First-principles data

* Ba₂CoNpO₆ [Fm-3m]: r²SCAN magnetic moment 0.4 μB/atom